Computed values

[r2SCAN] cubic ordered Sc0.75In0.25N (No. 221), neutral vacancy on the nitrogen sublattice (next to 6 Sc), 32 atoms per supercell (remark: doubtful): total magnetization of the cell = 0.322 μ_B, highest spin magnetic moment among all atomic sites = 0.023 μ_B
[PBE] RbSn2AsBr2 (P-6m2), Se substituting for Br, 1 in 8 (remark: doubtful): total magnetization of the cell = 0.321 μ_B, highest spin magnetic moment among all atomic sites = 0.021 μ_B
[r2SCAN] rhombohedral MgCdSn2O6 (No. 146), indium incorporated on the tin sublattice (site 2 of 2), 25% In-doped (remark: doubtful): total magnetization of the cell = 1.001 μ_B, highest spin magnetic moment among all atomic sites = 0.125 μ_B
[PBE+D3(BJ)] tetragonal ordered AlSb0.5As0.5 (No. 115), neutral lithium interstitial defect, 32 atoms per supercell (remark: doubtful): total magnetization of the cell = 0.410 μ_B, highest spin magnetic moment among all atomic sites = 0.007 μ_B
[PBEsol+D3(BJ)] monoclinic ordered Si0.5Ge2.5N4 (No. 6), antimony incorporated on the germanium sublattice (site 2 of 5), 20% Sb-doped: total magnetization of the cell = 0.954 μ_B, highest spin magnetic moment among all atomic sites = 0.394 μ_B
[r2SCAN] Al2AsP (P-4m2), neutral As vacancy, 32-atom cell: total magnetization of the cell = 1 μ_B, highest spin magnetic moment among all atomic sites = 0.043 μ_B
[vdW-DF-cx] trigonal Ga4TeSeS2 (No. 156), silicon incorporated on the gallium sublattice (site 4 of 4), 1-in-16 replacement (remark: doubtful): total magnetization of the cell = 0.027 μ_B, highest spin magnetic moment among all atomic sites = 0.002 μ_B
[PBEsol] NaCl-type CsF, neutral fluorine self-interstitial, 32 atoms per supercell: total magnetization of the cell = 0.996 μ_B, highest spin magnetic moment among all atomic sites = 0.158 μ_B
[AM05] C (Fd-3m), P substituting for C, 1 in 54 (remark: doubtful): total magnetization of the cell = 0.001 μ_B, highest spin magnetic moment among all atomic sites = 0.000 μ_B
[optB88-vdW] orthorhombic Li2PdO2 (No. 71), neutral vacancy on the palladium sublattice, 45 atoms per supercell (remark: doubtful: the moment doesn't fit the electron count, so bands are partly filled on this k-mesh): total magnetization of the cell = 1.722 μ_B, highest spin magnetic moment among all atomic sites = 0.275 μ_B
[r2SCAN] orthorhombic Rb2Al2As2O7 (No. 44), nitrogen incorporated on the oxygen sublattice (3-fold site), 7.14% N-doped: total magnetization of the cell = 1 μ_B
[LAK] tetragonal ordered ZnS0.8Se0.2 (No. 82), neutral vacancy on the zinc sublattice (next to 3 S and 1 Se), 30 atoms per supercell (remark: doubtful: the moment doesn't fit the electron count, so bands are partly filled on this k-mesh): total magnetization of the cell = 1.77 μ_B, highest spin magnetic moment among all atomic sites = 0.380 μ_B
[WC] rhombohedral HfSiC2 (No. 160), boron incorporated on the silicon sublattice, 1-in-7 replacement (remark: doubtful): total magnetization of the cell = 0.000 μ_B, highest spin magnetic moment among all atomic sites = 0.000 μ_B
[PBE] hexagonal La2O3 (No. 164), arsenic incorporated on the oxygen sublattice (4-fold site), 1-in-18 replacement: total magnetization of the cell = 1 μ_B, highest spin magnetic moment among all atomic sites = 0.390 μ_B
[PBE+D3] BiSbTe3, tin incorporated on the bismuth sublattice in a sheet, 1-in-4 replacement (remark: doubtful: the moment doesn't fit the electron count, so bands are partly filled on this k-mesh): total magnetization of the cell = 0.777 μ_B, highest spin magnetic moment among all atomic sites = 0.076 μ_B
[PBE+D3(BJ)] W4Se7Te (P3m1), I substituting for Se (site 2 of 7), 1 in 21 (remark: doubtful): total magnetization of the cell = 0.188 μ_B, highest spin magnetic moment among all atomic sites = 0.029 μ_B